At the r2SCAN with a full core hole level, an O atom (neighbours Ga at 1.82 Å (which has 4 O), Zn at 1.93 Å (4 O), Ga at 1.93 Å (4 O); 2.91 Å from the defect) at an O vacancy (charge 0; the missing O was bonded to 2 In and 1 Ga; nearest metals Ga at 1.5 Å, In at 1.7 Å, In at 2.2 Å, Ga at 3.3 Å and Ga at 3.5 Å) in amorphous phase of In-Ga-Zn-O with 1:1:2 cation stoichiometry (1 eV broadening applied, energy calibrant: measured ZnO peak) (remark: not checked against measurements; a learned potential made the glass) shows an O K-edge XAS peak cross-section (1st of 2 peaks) of 1.02 Mb and an absolute height of the 2nd of 2 peaks in the oxygen K-edge absorption spectrum of 0.63 Mb. According to rev-vdW-DF2, a single Nb adatom on θ-TaN(0001), with a full layer of NH in the places of the next N (remark: the same calculation in r2SCAN+rVV10 missed its lab check on barriers; the adatom is metastable, as it's lower once it enters or rearranges the surface; it has partly or wholly broken a bond of the surface; an idealized termination) has a hopping diffusion barrier E_hop along the lowest-barrier direction of 1.961 eV.